At the ωB97M-V/SMD//B3LYP-D4 level, the aqueous cleavage of the Ti-O bond of TiF3-OTi(OH)3 (a cluster model of TiO2) by HF2⁻ (3 further explicit waters, etchant at 1 mol/L, a path on which the metal first binds the new group) (remark: this method missed its lab check; the change with temperature is unreliable; the metal has fewer neighbors than in many solids, so may react far more easily than its film; the metal may hold too few waters; ωB97M-V's barriers on metals are below measured ones; forms with a further bridge, which can be much lower, were left out) shows a Gibbs free energy barrier at 80 °C (largest rise from the reactants or any preceding minimum) of 71.0 kJ/mol and a log₁₀(k_TST/s⁻¹) per bond (80 °C, [etchant] = 1 M) of 2.4.
At the DFT (r2SCAN) level, a scandium–yttrium defect pair (ScHf–YHf) in HZO in Pc, #7 (polar orthorhombic phase, Hf and Zr in alternate (001) planes, charge 0) shows a Bader charge on a single O atom at 3.1 Å from the defect centre of -1.34 e, a Bader charge on a single O atom at 3.3 Å from the defect centre of -1.31 e, an O Bader charge averaged over 2 atoms located 3.4 Å from the center of the defect of -1.33 e, a Bader charge on a single O atom at 3.8 Å from the defect centre of -0.74 e, a Bader charge on a single O atom at 3.9 Å from the defect centre of -1.33 e and a Bader charge on a single O atom at 4.7 Å from the defect centre of -0.72 e.
At the DFT (r2SCAN) level, an O atom (bonded to 3 In; to 3 In and 1 Zn without the defect; 3.21 Å from the defect) at an O vacancy (charge 0; the missing O was bonded to 1 In and 3 Zn; nearest metals Zn at 1.6 Å, Zn at 2.1 Å, Zn at 2.3 Å, In at 2.6 Å and Zn at 3.3 Å) in amorphous In-Zn oxide (In:Zn = 1:5) (remark: not checked against measurements; a learned potential made the glass; with the core hole its sign may differ) shows an initial-state oxygen 1s core-electron binding energy minus its mean value in the film without defects of -0.39 eV and an initial-state ΔBE(O 1s) vs. the same atom without the defect of -0.55 eV.
According to HSE06 at r2SCAN's lattice, a gallium–nitrogen defect pair (GaMg–NO) in periclase (magnesium oxide) (charge 0, C4v symmetry, local vibrational mode: the only one, mainly a stretch of Ga-N) (remark: its lab check passed, but had no case like this; may lie within the host's longitudinal optical band) has a harmonic vibrational wavenumber of 723 1/cm.
At the optB86b-vdW level, a Ga2SeTe bilayer of GaSe-type layers in AbbA BaaB stacking, the lower layer Te-Ga-Ga-Se and the upper Se-Ga-Ga-Te from the bottom (sites lettered from the bottom, anions in capitals) (remark: not checked against measurements; sensitive to the choice of valence shells) shows an interlayer distance between facing atomic planes of 3.197 Å.
According to transition-state theory on r2SCAN+rVV10, the reaction O-H* + Si2Cl6 → O-Si(SiCl3)Cl2* + HCl (first ligand exchange; SiCl3 = trichlorosilyl) on TiN(111) terminated by a full O layer occupying the next N lattice sites, with one O in three bearing H (0.93 nm² cell) (remark: this method missed its lab check on barriers) has a log10 of the rate coefficient in s⁻¹ for crossing the barrier out of the adsorbed state at 300 °C of 2.9 and a log10 of the rate coefficient in s⁻¹ for crossing the barrier out of the adsorbed state at 400 °C of 4.2.
At the hybrid DFT (HSE06) level, interstitial H near the interface of orthorhombic Hf0.5Zr0.5O2(100) on amorphous SiO2 (6.2 Å into the orthorhombic Hf0.5Zr0.5O2 from interface 2, bonded to 1 O at charge +1, bonded to 1 Hf + 1 Zr at charge -1) (remark: one site in one model; the H stays a proton, with its electrons on the stack's own atoms) shows a M_tot (spin) for charge state 0 of 1 Bohr magnetons, a shortest interatomic distance from the H atom to a bonded neighbour, O, charge state 0 of 1.004 Å, an IAO atomic charge of H for the defect in charge state 0 of 0.30 e and a Hirshfeld spin moment of the Zr atom carrying the most spin, charge state 0 of 0.41 Bohr magnetons.
At the rev-vdW-DF2 level, SiH3Cl* → SiH2Cl* + H* on I-precovered, Si-terminated tetragonal MoSi2(112) (5.6 I/nm²) (1.24 nm² cell) (remark: this method missed its lab check on clean surfaces' barriers; the surface itself rearranges; the layer rearranges into a higher form than its reference, and a lower one may exist; an adsorbed state may be short-lived; the search may have missed a lower arrangement of the layer) shows a reverse activation barrier from the separately adsorbed products of 1.15 eV.
According to BEEF-vdW on rev-vdW-DF2 geometries, an ordered monolayer of the carboxylic acid C3H6O2 (R-COOH → RCOO* + ½ H2, R = ethyl) on Al(111) (clean surface) (3.63 molecules per nm², 1 per cell) (remark: this kind of calculation missed its lab check; such changes were mostly too negative; a thicker slab binds a little more weakly) has a Φ_coated − Φ_uncoated of -1.51 eV.
According to DFT (r2SCAN), a niobium–oxygen defect pair (NbW–OSe) in 2H-tungsten diselenide in P63/mmc, #194 (2H polytype, at the measured lattice, charge -1, Cs symmetry, atom: the defect's O, with 2 W and 1 Nb as neighbours) has a single-atom spring constant k_max along the stiffest direction with all other atoms clamped of 15.2 eV/Å², a self-force constant along the middle principal axis with the rest of the lattice frozen of 13.7 eV/Å² and an on-site IFC (softest axis, other atoms fixed) of 12.4 eV/Å².
According to PBEsol ΔSCF on r2SCAN+rVV10 geometries, an O atom (in a molecule with no bond to the surface; bonded to C; accepting an H bond from O) of intact adsorbed CF3COOH on (101)-oriented α-cristobalite SiO2 with surface concentrations of 2.4 × 10¹⁴ OSi(CH3)3/cm² and 2.4 × 10¹⁴ OH/cm² (coverage 0.61 per nm²) (remark: its lab check passed, but had no case like this; one of several forms of this termination; at best metastable, as a reacted form is lower) has an O 1s binding energy (referenced to the vacuum level of the adsorbate-free surface, calibrated to one measured line) of 537.94 eV and an O 1s binding energy shift relative to the substrate peak of 0.72 eV.
At the LC-ωPBE-D3(BJ)/SMD//B3LYP-D4 level, the Sn-O bond cleavage of cluster Sn(OH)3-OSn(OH)3 (modelling SnO2) by aqueous oxalic acid (3 further explicit waters, etchant at 1 mol/L, a path on which the metal first binds the new group) (remark: this method missed its lab check; includes the metal's uptake of water; the metal may hold too few waters; forms with a further bridge, which can be much lower, were left out) shows a free energy of the pre-reaction complex with respect to the isolated reactants at 25 °C of -74.1 kJ/mol, a ΔG_TS1 relative to the sum of the isolated reactants (Sn–O bond making, T = 25 °C) of -76.2 kJ/mol, a Gibbs energy change at 25 °C from the separated reactants to the first intermediate (bond uncleaved, metal bearing a new group other than water) of -102.8 kJ/mol, a Gibbs free energy of TS2 (Sn–O bond formation) relative to the separated reactants at 25 °C of -77.5 kJ/mol, a Gibbs free energy change at 25 °C from the separated reactants to the second intermediate, with the bond intact and a new non-water ligand on the metal center of -153.8 kJ/mol and a Gibbs free energy of the product complex relative to the separated reactants at 25 °C of -125.4 kJ/mol.